Computed values

At the r2SCAN level, the (100) surface of BeHgS2 (Pna21) (9.6 Å film) shows a calculated bandgap energy of 2.17 eV.